Simulation summary

With PBEsol, we obtain for the Σ77 (645)[11-2] symmetric tilt grain boundary in CsCl-type IrAl (remark: not checked against measurements) a work of separation of the interface of 3.53 J/m^2.
Calculations on the aqueous reaction Si(NHSiH3)3-NH2 + HF + CH3COOH (Si–N cleavage, silicon nitride cluster model) (3 more waters included explicitly, 1 mol dm⁻³ etchant with its components already associated, proceeds associatively) with ωB97M-V/C-PCM//B3LYP-D4 (remark: this method missed its lab check; the change with temperature is unreliable; ωB97M-V's Si-N barriers are far below those from measured etch rates) yield a log10(k_Eyring/s⁻¹) per bond at 80 °C with 1 mol/L pre-associated etchant of 8.2.
Calculations on gaseous AlHBr (name: bromohydridoaluminium) with ωB97M-V//ωB97X-D3(BJ) yield an energy change on structural relaxation of the cation after vertical ionization of -0.91 eV and an energy change of the anion on relaxation from the neutral geometry of -0.45 eV.
Calculations on the intermediate in the aqueous cleavage of the Sn-O bond of Sn(OH)3-OIn(OH)2(H2O) (a cluster model of an oxide of In, Ga, Zn or Sn, such as IGZO or ITO) by oxalic acid (3 further explicit waters, etchant at 1 mol/L, a path on which the metal first binds the new group; at this point: with the bond whole and a new group other than water on the metal) with ωB97M-V/SMD//B3LYP-D4 yield a Sn-O Wiberg bond order (bond to the leaving group) of 0.41, a net atomic charge of the tin centre from intrinsic atomic orbitals of 1.95 e and a q_IAO(leaving O) of -0.88 e.
With HSE06 on r2SCAN geometries, we obtain for an O atom (bonded to 2 In, 1 Ga and 1 Zn at 1.86 to 2.22 Å) in a-InGaZnO4 (low density, 5.53 g/cc) (defect-free, melt-quenched sample 3) (remark: such values missed their lab check; a learned potential made the glass) a ¹⁷O QCC (C_Q) of -3.53 MHz.
Calculations on the reactant complex of the gas-phase protolysis AlH(CH3)2 + H2O2 → Al(CH3)2(OOH) + H2 (singlet) with ωB97M-V//ωB97X-D3(BJ) (remark: not checked against measurements) yield a H − H(separated reactants) at 298 K of -73.8 kJ/mol.
Calculations on the recoil ejection of Br from the surface of Br/Cu(111) at a coverage of 9.1 atoms/nm² (topmost Br, bonded to 1 surface Cu atom, initial velocity along the outward normal, 0.66 nm² supercell, T = 0 K) with r2SCAN+rVV10 on r2SCAN geometries (remark: the same calculation in r2SCAN missed its lab check on differences between elements' cohesive energies) yield a ΔE for removal of neutral Br to infinity (all atoms frozen) of 2.49 eV.
With ωB97M(2)//PBE0-D3(BJ), we obtain for the gas-phase reaction Ge(OiPr)4 + H2S → Ge(OiPr)3(SH) + iPrOH (remark: not checked against measurements; the barrier from the reactants' complex may be much higher) an enthalpy of activation, ΔH‡, at T = 298 K for a single step, with separated reactants as the zero of enthalpy of 73.5 kJ/mol.
Calculations on Co at the (11-23)[1-100] symmetric tilt grain boundary in hcp Ru (substitutional solute on the Ru site, 3.63 atoms nm⁻²) with r2SCAN (remark: the solute changed the boundary's structure) yield a minimum Co-Ru distance of 2.44 Å, a cobalt solute charge by Bader partitioning of 0.23 e and a Δδ_n (normal expansion, relative to clean GB) of -0.08 Å.
Calculations on MgIn (P4/mmm) ((100) single crystal, in-plane transport perpendicular to [010], fully diffuse surface scattering (p = 0)) with r2SCAN + a Boltzmann size-effect model (remark: not checked against measurements; its bulk resistivity comes from a calculation that missed its lab check) yield an electrical resistivity at T = 295 K for a square cross-section interconnect line with 5 nm width of 24.9 μΩ cm, an electrical resistivity at T = 295 K for a square cross-section interconnect line with 10 nm width of 15.1 μΩ cm and an electrical resistivity at T = 295 K for a square cross-section interconnect line with 20 nm width of 10.3 μΩ cm.
Calculations on a Si atom (bonded to 3 C at 1.75 to 1.82 Å; 0.0 Å from the defect's centre; 1.1 Å into the 4H-SiC from the interface) at a Si dangling bond (backed by three C) (charge +1; 1.1 Å into the 4H-SiC from the interface) in a stack of SiO2 on 4H-SiC(11-20) with HSE06 ΔSCF (remark: atoms' shifts narrowly missed their lab check; one small model of the interface; the frozen core made Si's shifts 12% too large in test molecules) yield a Si 2p core-level shift relative to the same atom in the defect-free structure of 1.56 eV.
Calculations on Al(N(CH3)2)Cl2* → AlCl2* + N(CH3)2* on CoAl(110) (mixed Al/Co termination) with harmonic transition-state theory on r2SCAN+rVV10//rev-vdW-DF2 (remark: the same calculation in rev-vdW-DF2 missed its lab check on barriers; the slab's lower magnetic state isn't used) yield a lg(k_fwd/s⁻¹) at 200 °C of 9.3, a lg(k_fwd/s⁻¹) at 300 °C of 9.9, a lg(k_fwd/s⁻¹) at 400 °C of 10.3, a 300 °C reverse rate constant per site at unit coverages, log10(k/s⁻¹) of 9.8 and a log10 of the reaction probability per gas-surface collision at 300 °C of 0.0.